Computed values

r²SCAN+rVV10 run on shorted capacitor with tetragonal (P42/nmc) Hf₀.₅Zr₀.₅O₂(100) meeting the terminal Ta plane of TaN(111) at both interfaces, 8 cation planes thick, ordered alloy, clamped to the polar phase's lattice, pseudocubic indices, fourfold axis in the plane along the polar phase's long axis, rock-salt TaN strained to fit the film, abrupt single-domain model, at the wider of its two interfaces (remark: not checked against measurements; some inner layers became distorted; an electrode reconstructed) finished: area-normalised count of contacts from film oxygen to electrode tantalum = 22.7 per nm², shortest distance from a film oxygen atom to an electrode tantalum atom = 2.10 angstrom, average contact length d_avg from oxygen in the film to tantalum in the electrode = 2.20 angstrom, area-normalised count of contacts from film zirconium to electrode tantalum = 16.4 per nm², shortest distance from a film zirconium atom to an electrode tantalum atom = 2.77 angstrom, average contact length d_avg from zirconium in the film to tantalum in the electrode = 3.52 angstrom